Computed values

A Ga atom (bonded to 4 O; 2.81 Å from the defect) at interstitial H (charge +1; as a hydroxyl; nearest metals Zn at 2.4 Å, Zn at 2.5 Å, Zn at 2.5 Å, Zn at 2.6 Å and Ga at 2.8 Å) in amorphous In-Ga-Zn oxide (In:Ga:Zn = 1:3:6) was studied in LAK on r2SCAN geometries (remark: such values missed their lab check; a learned potential made the glass), where its quadrupole interaction constant C_Q of the ⁷¹Ga nucleus equals 20.1 MHz.
An In atom (bonded to 6 O; 2.73 Å from the defect) at interstitial H (charge +1; as a hydroxyl; nearest metals In at 2.6 Å, Zn at 2.7 Å, In at 2.7 Å, In at 2.7 Å and In at 2.8 Å) in amorphous oxide with a metal composition of In:Ga:Zn = 2:1:2 was studied in LAK on r2SCAN geometries (remark: such values missed their lab check, which had only other elements; a learned potential made the glass), where its C_Q(¹¹⁵In) equals -137 MHz.
Within r2SCAN+rVV10, ZrO2 in the polar orthorhombic Pca2_1 phase (coherent (nucleation-free) switching via the tetragonal phase, (111) film, +2% biaxial strain) is found to have a V_TS per cation of 34.50 Å3 and a calculated energy gap (at the transition state) of 4.6 eV.
Within rev-vdW-DF2, *NH3 → *NH2 + *H on (CH3)3CN*-precovered Mo(110), 1.7 (CH3)3CN* nm⁻² (cell cross-section 1.75 nm^2) (remark: this method missed its lab check on clean surfaces' barriers) is found to have an E_TS − E_IS, with the adsorbed reactant as initial state of 0.68 eV and an E_a of the reverse step, with the products adsorbed apart as the reference of 1.67 eV.
Within r2SCAN on HSE06 geometries, germanium on the silicon site complexed with oxygen on the nitrogen site in beta-silicon nitride (charge 0, spin 1/2, on the N site with 3 Si at a mean 1.73 Å, about Cs symmetry, nucleus: N with 2 Si at 1.72 Å and 1 Ge at 1.86 Å, 1.86 Å from the atom with the most spin, mean of 2 alike) (remark: this charge is never the stable one) is found to have a ¹⁴N quadrupole coupling constant e²qQ/h of -2.38 MHz and an atomic spin population (Voronoi partitioning) of 0.082 electrons.
Within HSE06 band edges on the r2SCAN+rVV10 line-up, a shorted capacitor of tetragonal (P4mm) BaTiO3 (001) between SrO-ended SrRuO3(001) electrodes (17 cation planes thick, ending in TiO2, cubic perovskite SrRuO3 strained to fit the film, abrupt single-domain model) (remark: this method missed its lab check) is found to have an E_C − E_F at the interface that the polarisation points away from of 1.49 eV, an electron Schottky barrier height with polarization pointing toward the interface of 0.78 eV, a φ_Bp at the interface where P points from the electrode into the film of 1.82 eV and a hole Schottky barrier height with polarization pointing toward the interface of 2.53 eV.
the carbon-depositing step CHC* → CH* + C* on mixed cobalt/silicon-terminated CoSi(100) was studied in optB88-vdW//rev-vdW-DF2 (remark: the same calculation in rev-vdW-DF2 missed its lab check), where its E_TS − E_IS, with the adsorbed reactant as initial state equals 1.55 eV.
Within DFT-PBEsol, wurtzite AlN with Mg on 16.7% of the cation sites and Si on 16.7% of the cation sites ((0001) film at +2% biaxial strain, one quasi-random Al32Mg8Si8N48 cell) (remark: not checked against measurements) is found to have a c-axis longitudinal speed of sound under open-circuit conditions of 9.93 km/s.
Pca2₁ Hf0.5Zr0.5O2 with 6.25% Si on the cation sites (in-plane cell vectors of the polar phase's (001) plane scaled by -1% biaxial strain, own orientation of lowest energy, one special quasi-random Hf15Zr15Si2O64 cell) was studied in r2SCAN+rVV10, where its effective CN of Si equals 5.3, its average length of bonds to Si equals 1.798 angstrom, its effective CN of Hf equals 6.4, its average length of bonds to Hf equals 2.108 angstrom, its effective CN of Zr equals 6.6 and its average length of bonds to Zr equals 2.129 angstrom.
Within HSE06 on r2SCAN geometries, S_As at the Ga core of the 90° Shockley partial dislocation in GaAs (gallium arsenide) (space group F-43m) (Burgers vector 1/6⟨112⟩, line along ⟨110⟩, glide plane (111), core structure: glide set, with the double-period reconstruction, one defect per 16.0 Å of line) (remark: not checked against measurements) is found to have a most stable charge state at the dislocation core with the Fermi level at mid-gap of 1 e and an equilibrium charge state q in the bulk for E_F = E_VBM + E_g/2 of 1 e.
an overlayer of NH2 on Si-terminated C49-TiSi2(021) (a < c < b setting) (cell cross-section 1.36 nm^2) was studied in optB88-vdW//rev-vdW-DF2 (remark: not checked against measurements; the surface itself rearranges), where its average formation energy per adsorbate at a coverage of 11.1 nm⁻², relative to gas-phase NH3 and H2 equals -0.70 eV, its average formation energy per adsorbate at a coverage of 11.8 nm⁻², relative to gas-phase NH3 and H2 equals -0.63 eV, its average formation energy per adsorbate at a coverage of 12.5 nm⁻², relative to gas-phase NH3 and H2 equals -0.56 eV and its average formation energy per adsorbate at a coverage of 14.7 nm⁻², relative to gas-phase NH3 and H2 equals -0.38 eV.
Within r2SCAN+rVV10, CO adsorption on Si(100)-2×1 with a single H on each atom of every dimer (coverage 0.85 per nm², reacted: its C on 2 Si, inserted into a surface bond, and in the surface 1 Si-Si bond opened) (remark: not checked against measurements; other products may be lower) is found to have an energy change on reactive adsorption of the gas-phase molecule (negative if exothermic) of -0.31 eV.